When oxygen vacancy occupied by one hydrogen atom in low-density amorphous InGaZnO4 (ρ = 4.75 g/cm³) (charge: 0, H–Ga bond: 1.60 Å, H–In bond: 2.33 Å, nearest O to H: 2.74 Å) is calculated with r²SCAN (remark: a learned potential made the glass), the QTAIM charge of H is -0.44 e.

We ran r²SCAN on H in an interstitial position in cubic Ta in Im-3m, No. 229 (supercell with 108 lattice sites) and found that its QTAIM atomic charge q(H) is -0.70 e, its shortest hydrogen-tantalum distance is 1.92 Å, its coordination number of H is 4, its V_rel is 2.7 Å^3, its minimum principal value of the elastic dipole tensor P_ij is 3.4 eV and its second principal value P_2 of the elastic dipole tensor is 3.4 eV.

When hydrogen trapped by the aluminum vacancy in cubic ScAl in Pm-3m, No. 221 (H coordinated by 1 Al and 4 Sc) is calculated with r²SCAN, the QTAIM atomic charge q(H) is -0.90 e and the V_Bader(H) is 9.3 Å^3.

When H interstitial at the (111) intrinsic stacking fault in cubic Ru in Fm-3m, No. 225 is calculated with r²SCAN (VASP), the net atomic charge of H from Bader analysis, lowest-energy site in the fault is -0.2 e, the closest hydrogen–ruthenium contact at the energetically preferred site inside the fault is 1.903 Å, the Bader charge on H in the bulk-like region far from the fault is -0.2 e, the minimum H–Ru distance far from the fault plane is 1.941 Å and the relaxation volume far from the fault is 2.2 Å^3.

We ran r²SCAN on hydrogen trapped by the aluminum vacancy in hexagonal Ti2AlC in P63/mmc, No. 194 (hydrogen with 3 Ti in its first coordination shell) and found that its QTAIM atomic charge q(H) is -0.64 e and its V_Bader(H) is 8.3 Å^3.

We ran r²SCAN on H interstitial in amorphous In-Ga-Zn-O (In:Ga:Zn = 1:1:4) (total charge 0, r(H–Zn)₁ = 1.76 Å, r(H–Zn)₂ = 1.88 Å, r(H···O) = 2.26 Å to the nearest O) (remark: a learned potential made the glass) and found that its QTAIM charge of H is -0.19 e.

When H_O (one H on an O site) in amorphous In-Ga-Zn oxide with In:Ga:Zn = 1:4:1 (total charge 0, r(H–Ga)₁ = 1.67 Å, r(H–Ga)₂ = 2.16 Å, r(H···O) = 2.35 Å to the nearest O) is calculated with r²SCAN (remark: a learned potential made the glass), the QTAIM charge of H is -0.28 e.

We ran r²SCAN on an O vacancy holding one H in amorphous In-Ga-Zn oxide (In:Ga:Zn = 2:1:3) (charge 0, with H bonded to Zn at 1.62 Å, Zn at 1.71 Å, and 2.58 Å from the nearest O) (remark: a learned potential made the glass) and found that its QTAIM charge of H is -0.42 e.

We ran r²SCAN on an added hydrogen atom in amorphous Pd80Si20 (single supercell, lowest-energy position, d(Pd) = 1.78, 1.81, 1.85, 1.87 Å) (remark: a learned potential made the glass) and found that its Bader charge Q_B of hydrogen is -0.08 e, its partial atomic volume Ω_H (rough estimate) is 3.7 Å^3 and its max. host atom displacement (Si moves most) is 0.10 Å.

When H interstitial in amorphous In-Ga-Zn-O (In:Ga:Zn = 5:1:3) (q = 0, H–Zn = 1.74 Å, nearest O at 2.42 Å from H) is calculated with r²SCAN (remark: a learned potential made the glass), the QTAIM charge of H is -0.10 e.

We ran r²SCAN on H interstitial migration in hexagonal Hf in P63/mmc, No. 194 (at the top of the highest barrier on the 3D diffusion pathway, 3 Hf neighboring H) and found that its QTAIM atomic charge q(H) is -0.82 e and its V_Bader(H) is 6.1 Å^3.

We ran r²SCAN on cleavage through a sheet of interstitial H in the (01-12) plane of Al2O3 in R-3c (corundum-type structure, 8.2 H per nm² or 2 per primitive cell of the plane, neutral cell, cut between atomic planes 1.35 Å apart, with O outermost on both sides, with H on the relaxed surface after cleaving) and found that its net Bader charge of hydrogen, the lower of its 2 different values is -0.03 e, its net Bader charge of hydrogen, the higher of its 2 different values is 0.03 e, its nearest-neighbour H-H distance is 0.756 Å, its outward offset Δz of H from the outermost host atom along the surface normal (lower of 2 unique values) is 1.38 Å and its Δz of H above the topmost host-lattice atom (upper of 2 unique values) is 1.69 Å.